Simulation summary

HSE06 run on AgInSe2 [R-3m, #166], Hg incorporated on the Ag sublattice (Hg_Ag), 1 in every 7 substituted finished: density of states within about 0.4 eV of the Fermi level = 0.085 states/eV per atom
PET-MAD-S 1.6+D3(BJ) (machine-learned potential) run on Rb2TeBr4I2 [I4/m, #87] finished: elastic constant C44 = 5.25 GPa, Poisson's ratio (Hill average) = 0.338, longitudinal speed of sound in a polycrystal = 2.133 km/s, transverse speed of sound in a polycrystal = 1.055 km/s, elastic Debye temperature = 105.7 K
PBEsol run on Ba3Rh2BiO9 [P-3m1, #164], neutral O interstitial (O_i), 30-atom supercell, referenced to the pure elements (remark: doubtful) finished: formation energy = 0.77 eV
HSEsol run on fluorite-type PtAl2 [Fm-3m], Si substituting for Pt, 1 in 8 finished: density of states within about 0.4 eV of the Fermi level = 0.284 states/eV per atom
LDA run on HgTeSe2 [C2/m, #12], neutral Te-site vacancy (V_Te), 36-atom supercell, referenced to the pure elements (remark: doubtful: it includes the strain energy of another functional's geometry) finished: formation energy = 1.16 eV
LDA run on In4Al3As4Sb3 [Cm, #8] finished: calculated gap between filled and empty levels = 0.000 eV
HSE06 run on Ba3In2O4S2 [I4/mmm], (101) surface, 8.4 Å film finished: electron affinity = 3.57 eV
PBEsol run on BaRhO6I(11-20) [P312, #149], film 5.2 angstroms in thickness finished: ionization potential = 5.37 eV